Computed values

RuNbO4 (space group I41md), neutral O vacancy | r²SCAN+rVV10 | change of the net moment by a vacancy: 0.02 μB
hexagonal ZnTiO₃ | HSE06 with spin-orbit coupling | calculated band gap: 4.77 eV; vs observed: band gap = 3.1 eV
Rh₆CuGa₅ (space group Cmmm) | r2SCAN | bulk modulus: 214 GPa
Y₂Rh₂In(112) (space group Immm) | r2SCAN | surface energy: 1.17 J/m2